{"compound": "B11 TiAg", "space_group": "P4/nmm", "system": "+1.5% uniaxial strain along [100], other dimensions held", "method": "DFT (PBEsol)", "remark": "without LO-TO splitting", "highest-frequency Γ mode without LO–TO splitting [cm-1]": 297}
{"compound": "ZrTi3Se8", "space_group": "P-4m2", "system": "+1% biaxial strain in the (100) plane", "method": "MS2", "calculated band-gap energy [eV]": 0.00}
{"compound": "CuAu-ordered Ga₀.₅In₀.₅Sb", "system": "at 1.5 GPa", "method": "MACE-MPA-0 (machine-learned potential)", "remark": "without LO-TO splitting", "highest-frequency Γ mode without LO–TO splitting [cm-1]": 200}
{"compound": "Pt2GeSi", "space_group": "P4/mmm", "method": "MACE-MPA-0 (machine-learned potential)", "enthalpy of formation [eV per atom]": -0.25}